Calculated properties

Task: estimate the HSE06 on r2SCAN geometries result for an O atom (bonded to 2 Ga and 1 Zn; 3.53 Å from the defect) at interstitial H (charge -1; as a hydroxyl; nearest metals Ga at 2.4 Å, Zn at 2.6 Å, In at 3.0 Å, Ga at 3.1 Å and Zn at 3.3 Å) in amorphous indium gallium zinc oxide with an atomic ratio of In:Ga:Zn = 1:3:2 (remark: such values missed their lab check; a learned potential made the glass; metals trap two of the electrons, and in HSE06 such forms are almost never as stable as charge +1; includes a lasting rearrangement of the glass).
Answer: C_Q(¹⁷O) 6.07 MHz

Q: What does LAK on r2SCAN geometries give for an O atom (bonded to 3 Ga at 1.88 to 1.95 Å) in amorphous indium gallium zinc oxide with an atomic ratio of In:Ga:Zn = 2:2:1 (no defects, quench #7) (remark: such values missed their lab check; a learned potential made the glass)?
A: The C_Q(¹⁷O) is 5.98 MHz.

Task: estimate the LAK on r2SCAN geometries result for an O atom (bonded to 2 Ga and 1 Zn; 2.54 Å from the defect) at an O vacancy holding one H (charge +1; as H on metal; the missing O was bonded to 3 Ga; nearest metals Ga at 1.9 Å, Ga at 2.3 Å, Ga at 2.3 Å, Zn at 2.5 Å and Ga at 3.4 Å) in amorphous In-Ga-Zn oxide (In:Ga:Zn = 1:2:1) (remark: such values missed their lab check; a learned potential made the glass).
Answer: C_Q(¹⁷O) 4.98 MHz

Q: What does r2SCAN meta-GGA give for an O atom (bonded to 4 Zn; 3.77 Å from the defect) at an O vacancy holding two H (charge +2; as one H on metal and a hydroxyl; the missing O was bonded to 1 Ga and 2 Zn; nearest metals Ga at 1.8 Å, Zn at 1.9 Å, Zn at 2.9 Å, Ga at 3.3 Å and Zn at 3.4 Å) in amorphous indium gallium zinc oxide with an atomic ratio of In:Ga:Zn = 1:1:4 (remark: such values missed their lab check; a learned potential made the glass)?
A: The C_Q(¹⁷O) is 4.44 MHz and the η (EFG) is 0.54.

Q: What does HSE06 on r2SCAN geometries give for an O atom (neighbours Zn at 2.06 Å (which has 4 O), In at 2.09 Å (5 O), In at 2.12 Å (3 O), In at 2.17 Å (5 O); 2.53 Å from the defect) at an O vacancy holding one H (charge -1; as H on metal; the missing O was bonded to 1 In, 1 Ga and 1 Zn; nearest metals Ga at 1.8 Å, Zn at 1.9 Å, In at 2.6 Å, Ga at 2.8 Å and Ga at 3.4 Å) in low-density a-InGaZnO4 (ρ = 5.53 g/cm³) (remark: such values missed their lab check; a learned potential made the glass; metals trap two of the electrons, and in HSE06 such forms are almost never as stable as charge +1; the sign means little, as η is near 1)?
A: The C_Q(¹⁷O) is 2.17 MHz and the η (EFG) is 0.94.

Task: estimate the LAK on r2SCAN geometries result for an O atom (bonded to 2 In and 1 Ga; 2.05 Å from the defect) at interstitial H (charge -1; as a hydroxyl; nearest metals In at 2.7 Å, In at 2.8 Å, In at 2.9 Å, In at 3.0 Å and Zn at 3.1 Å) in amorphous indium gallium zinc oxide with an atomic ratio of In:Ga:Zn = 3:1:1 (remark: such values missed their lab check; a learned potential made the glass; metals trap two of the electrons, and in HSE06 such forms are almost never as stable as charge +1; includes a lasting rearrangement of the glass).
Answer: C_Q(¹⁷O) 3.69 MHz

Q: What does r2SCAN meta-GGA give for an O atom (bonded to 3 In and 1 Zn at 1.93 to 2.30 Å) in amorphous In-Ga-Zn oxide (In:Ga:Zn = 3:2:1) (defect-free, quenched sample 1) (remark: such values missed their lab check; a learned potential made the glass; the sign means little, as η is near 1)?
A: The C_Q(¹⁷O) is -2.08 MHz and the η (EFG) is 0.95.

Task: estimate the LAK on r2SCAN geometries result for an O atom (bonded to 3 In; 3.01 Å from the defect) at an O vacancy holding one H (charge -1; as H on metal; the missing O was bonded to 3 In; nearest metals In at 1.9 Å, In at 2.0 Å, In at 2.4 Å, In at 2.7 Å and Zn at 4.0 Å) in In-Zn-O in the amorphous phase (In:Zn at. ratio 5:1) (remark: such values missed their lab check; a learned potential made the glass; the structure isn't a minimum in HSE06; it may ionize in a larger cell; metals trap two of the electrons, and in HSE06 such forms are almost never as stable as charge +1).
Answer: C_Q(¹⁷O) 3.86 MHz

Task: estimate the HSE06 on r2SCAN geometries result for an O atom (bonded to 2 In and 2 Zn at 1.94 to 2.26 Å) (the higher in coupling of 2 such) in amorphous indium gallium zinc oxide with an atomic ratio of In:Ga:Zn = 2:1:2 (no defects, quench #1) (remark: such values missed their lab check; a learned potential made the glass).
Answer: C_Q(¹⁷O) -2.18 MHz

Task: estimate the HSE06 on r2SCAN geometries result for an O atom (bonded to 3 In; 3.39 Å from the defect) at an O vacancy (charge +2; the missing O was bonded to 4 In; nearest metals In at 2.1 Å, In at 2.4 Å, In at 2.6 Å, In at 2.6 Å and Zn at 3.4 Å) in amorphous indium gallium zinc oxide with an atomic ratio of In:Ga:Zn = 10:1:1 (remark: such values missed their lab check; a learned potential made the glass).
Answer: C_Q(¹⁷O) 4.79 MHz

Task: estimate the r2SCAN meta-GGA result for an O atom (bonded to 2 Ga and 2 Zn; to 2 Ga and 1 Zn without the defect; 2.87 Å from the defect) at an O vacancy holding one H (charge +1; as H on metal; the missing O was bonded to 1 Ga and 3 Zn; nearest metals Zn at 1.7 Å, Zn at 1.8 Å, Zn at 2.6 Å, Ga at 3.2 Å and Ga at 3.2 Å) in Ga-Zn-O in the amorphous phase (Ga:Zn at. ratio 1:1) (remark: such values missed their lab check; a learned potential made the glass; includes a lasting rearrangement of the glass).
Answer: C_Q(¹⁷O) -4.40 MHz and η (EFG) 0.68

Q: What does r2SCAN meta-GGA give for an O atom (bonded to 1 In and 3 Zn; 3.15 Å from the defect) at an O vacancy holding one H (charge +1; as H on metal; the missing O was bonded to 1 In, 1 Ga and 2 Zn; nearest metals Zn at 2.0 Å, Zn at 2.0 Å, In at 2.2 Å, Ga at 2.5 Å and Zn at 3.4 Å) in amorphous indium gallium zinc oxide with an atomic ratio of In:Ga:Zn = 1:1:2 (remark: such values missed their lab check; a learned potential made the glass)?
A: The C_Q(¹⁷O) is 4.06 MHz and the η (EFG) is 0.19.

Task: estimate the r2SCAN meta-GGA result for an O atom (neighbours In at 2.11 Å (which has 5 O), In at 2.14 Å (6 O), In at 2.18 Å (5 O); 2.56 Å from the defect) at an O vacancy (charge +2; the missing O was bonded to 1 In, 2 Ga and 1 Zn; nearest metals In at 2.2 Å, Ga at 2.2 Å, Ga at 2.4 Å, Zn at 3.1 Å and Ga at 3.2 Å) in amorphous indium gallium zinc oxide with an atomic ratio of In:Ga:Zn = 4:2:3 (remark: such values missed their lab check; a learned potential made the glass; the structure isn't a minimum in HSE06).
Answer: C_Q(¹⁷O) 4.78 MHz and η (EFG) 0.49

Q: What does LAK on r2SCAN geometries give for an O atom (bonded to 2 In and 1 Ga; 3.56 Å from the defect) at an O vacancy holding one H (charge -1; as H on metal; the missing O was bonded to 1 In and 2 Ga; nearest metals Ga at 1.9 Å, Ga at 2.0 Å, In at 2.2 Å, In at 3.1 Å and Ga at 3.2 Å) in In-Ga-O in the amorphous phase (In:Ga at. ratio 1:1) (remark: such values missed their lab check; a learned potential made the glass; it may ionize in a larger cell; metals trap two of the electrons, and in HSE06 such forms are almost never as stable as charge +1)?
A: The C_Q(¹⁷O) is -2.50 MHz.

Q: What does HSE06 on r2SCAN geometries give for an O atom (bonded to 3 In; 3.83 Å from the defect) at interstitial H (charge -1; as H on metal; nearest metals In at 1.8 Å, In at 2.0 Å, Ga at 2.4 Å, In at 2.9 Å and In at 3.5 Å) in amorphous In-Ga oxide (In:Ga = 3:1) (remark: such values missed their lab check; a learned potential made the glass; usually not the lowest form at this charge; includes a lasting rearrangement of the glass)?
A: The C_Q(¹⁷O) is 6.53 MHz.

Q: What does HSE06 on r2SCAN geometries give for an O atom (bonded to 2 In and 2 Zn at 1.98 to 2.47 Å) in amorphous indium gallium zinc oxide with an atomic ratio of In:Ga:Zn = 5:1:6 (no defects, quench #1) (remark: such values missed their lab check; a learned potential made the glass; the sign means little, as η is near 1)?
A: The C_Q(¹⁷O) is 2.45 MHz.